First-principles data

Crystal, Space group, System, Functional, Remark, Result, experiment
Si2 V2 W1, "P4/mbm, tetragonal", -, r2SCAN, -, density of states within about 0.2 eV of the Fermi energy 0.699 states/eV per atom, -
Pb3Si2C3, Fmm2, -, LDA, -, density of states within about 0.2 eV of the Fermi energy 0.595 states/eV per atom, -
Ba1 In1 Sn1 Zn1, "R3m, rhombohedral", -, SCAN, -, density of states within about 0.2 eV of the Fermi energy 0.443 states/eV per atom; average Fermi velocity 5.510 10⁵ m/s, -
As1 Ge1 La2 Pd2, "P6̄m2, hexagonal", -, vdW-DF-cx, -, density of states within about 0.2 eV of the Fermi energy 0.562 states/eV per atom, -
Ga4Sb3As, P3m1, -, N12, -, density of states within about 0.2 eV of the Fermi energy 0.035 states/eV per atom, -
HfMo5, P4/mmm, -, rev-vdW-DF2, -, density of states within about 0.2 eV of the Fermi energy 0.543 states/eV per atom, -
Ga1 Ge1 Sb1 Se4, "R3m, rhombohedral", -, HSE06, -, density of states within about 0.2 eV of the Fermi energy 0.060 states/eV per atom, -
C1 Si3, "Fmm2, orthorhombic", -, r2SCAN, -, density of states within about 0.2 eV of the Fermi energy 0.072 states/eV per atom, -
V2Ga, I4/mmm, -, AM05, -, density of states within about 0.2 eV of the Fermi energy 0.907 states/eV per atom; average Fermi velocity 2.674 10⁵ m/s, -
Al1 Sn1 Zr4, "I422, tetragonal", -, mBEEF, -, density of states within about 0.2 eV of the Fermi energy 0.736 states/eV per atom, -
B2 NiMn, "Pm3̄m, cubic", -, r2SCAN+rVV10, -, density of states within about 0.2 eV of the Fermi energy 0.542 states/eV per atom; average Fermi velocity 4.114 10⁵ m/s; spin polarization near E_F -40.81 %; max. atomic spin moment m_s 3.856 Bohr magnetons, -
Ge4 Ni2 Pd1, "R3̄m, rhombohedral", under biaxial strain of +1.5% in the (0001) plane, r2SCAN, -, density of states within about 0.2 eV of the Fermi energy 0.320 states/eV per atom; energy difference ΔE with respect to the unstrained lattice 5.557 meV atom⁻¹; mean biaxial stress (tension positive) 3.817 GPa, -
Ba1 Ga1 Si2 Zn1, "I4̄m2, tetragonal", -, vdW-DF3-opt1, -, density of states within about 0.2 eV of the Fermi energy 0.215 states/eV per atom, -
Nb3 Pd2, "I4/mmm, tetragonal", "ε_biax = +3% in the (001) plane, all other strains zero", AM05, -, density of states within about 0.2 eV of the Fermi energy 0.885 states/eV per atom, -
Ag3InSb2, I4/mmm, -, r2SCAN+rVV10, doubtful, density of states within about 0.2 eV of the Fermi energy 0.354 states/eV per atom, -
Zr3Cu3SiGe2, P-62m, -, r2SCAN, -, density of states within about 0.2 eV of the Fermi energy 0.519 states/eV per atom, -
Mo2 Ta5, "R3̄m, rhombohedral", -, optB86b-vdW, -, density of states within about 0.2 eV of the Fermi energy 0.983 states/eV per atom, -
Cu1 Mo1 Ru5 W1, "Amm2, orthorhombic", at the lattice parameters of WMoRu₅Ag, r2SCAN, -, density of states within about 0.2 eV of the Fermi energy 0.794 states/eV per atom, -
L21 MnCo₂Ge, -, +1.6% [111] uniaxial strain, PBEsol, -, density of states within about 0.2 eV of the Fermi energy 0.320 states/eV per atom; average Fermi velocity 5.060 10⁵ m/s; spin polarization near E_F 96.97 %; max. atomic spin moment m_s 2.995 Bohr magnetons; energy difference ΔE with respect to the unstrained lattice 3.044 meV atom⁻¹; axial stress under uniaxial loading (tensile positive) 5.260 GPa, "unstrained MnCo2Ge (L21, Fm-3m): ordered moment 3.6 μB (for Mn)"
Mn3CdN, Pm-3m, -, HSE06, not the ground state, density of states within about 0.2 eV of the Fermi energy 0.206 states/eV per atom; spin polarization near E_F 68.47 %; Hill-averaged shear modulus G_H 61.35 GPa; aggregate Young's modulus Y (VRH) 151.9 GPa; C11 159.5 GPa; C12 65.34 GPa, -
Cu1 Ti1 Zr2, "P4/mmm, tetragonal", -, TASK, -, density of states within about 0.2 eV of the Fermi energy 0.676 states/eV per atom; average Fermi velocity 3.100 10⁵ m/s, -
Cu1 Ge2 Mn1 Sc1, "I4̄m2, tetragonal", -, PBEsol+SOC, -, density of states within about 0.2 eV of the Fermi energy 0.593 states/eV per atom; max. atomic spin moment m_s 2.662 Bohr magnetons; maximum absolute m_orb over all atomic sites 0.010 Bohr magnetons, -
NbPt2S5Se, P3m1, -, rVV10, -, density of states within about 0.2 eV of the Fermi energy 0.294 states/eV per atom; Hill-averaged shear modulus G_H 30.35 GPa; aggregate Young's modulus Y (VRH) 75.55 GPa; C11 161.5 GPa; C12 47.49 GPa; C13 25.06 GPa, -
MgYSn2, P4/mmm, +0.75% shear strain between [001] and [110], PBEsol, -, density of states within about 0.2 eV of the Fermi energy 0.467 states/eV per atom; average Fermi velocity 6.900 10⁵ m/s; energy difference ΔE with respect to the unstrained lattice 0.130 meV atom⁻¹; stress in shear 0.232 GPa, -